- yttrium disulfide (space group #12): r²SCAN+D3(BJ) static dielectric constant ε_0 11.0
- Au9InSn2 (space group #187), biaxially strained by -3% in the (0001) plane: r²SCAN strain component in the direction normal to (0001) 4.139 %